First-principles data

Within AM05, MoMnPt4Al2 intermetallic [P4mm] is found to have a net moment of 0.0 μB/atom.
Pd9Ni2Au intermetallic [P4/mmm] was studied in PBEsol+SOC, where its net moment equals 0.3 μB/atom.
Within mTASK, Cr5Ru3 intermetallic [Cmmm] (remark: doubtful) is found to have a net moment of 1.8 μB/atom.
Within r²SCAN, TaCo4Cu intermetallic [F-43m] (remark: doubtful) is found to have a net moment of 0.9 μB/atom.
Within HISS, Fe2PdAl2B2 (iron palladium aluminum boride) [Cmmm] (ε_biax = -2.4% in the (001) plane, all other strains zero) is found to have a net moment of 0.6 μB/atom.
ScRhNiSn intermetallic [I-4m2] (using the ScRhPtSn cell parameters) was studied in r²SCAN, where its net moment equals 0.0 μB/atom.
Within MS0, Ba3Fe2CuO8 (barium iron copper oxide) [Pmmm] is found to have a net moment of 0.6 μB/atom.
Ni3Co4Al intermetallic [P4/mmm] (using the Ti3Co4Al cell parameters) was studied in MS0, where its net moment equals 1.2 μB/atom.